{"formula": "alpha-aluminum oxide", "sg": "#167", "case": "point defect C_Al, charge +2, spin 1/2, about C1 symmetry, nucleus: Al with 6 O at 1.86 to 2.02 Å, 2.02 Å from the atom with the most spin", "xc": "HSE06", "remark": "the isotropic part lacks core polarization", "smallest-magnitude principal component of A(²⁷Al) [MHz]": -8.83, "intermediate-magnitude principal value of the ²⁷Al hyperfine tensor [MHz]": -11.5, "largest-magnitude principal value of the ²⁷Al hyperfine tensor [MHz]": -11.7}